DFT results

Q: What does r2SCAN+rVV10 give for the (100) face of CaTiN2 [Pmmn, no. 59] (t_film = 7.2 Å)?
A: The electron affinity is 1.96 eV.